Nb diffusion along the coincidence interface of Mo(110) with Ti-terminated TiN(111) (matched at 14:13 surface cells, rotated by 0.8°, TiN strained by 0.2% and -2.7%) was studied in GGA-PBEsol (remark: the same calculation in r2SCAN missed its lab check; an idealized interface), where its energy of the substitutional Nb above the most stable state of Nb there equals 0.00 eV and its energy of the pair of substitutional Nb and a vacancy on Mo sites above the most stable state of Nb there equals 2.83 eV.